nickel chromate [Cmcm] by r2SCAN → theoretical band gap 1.7 eV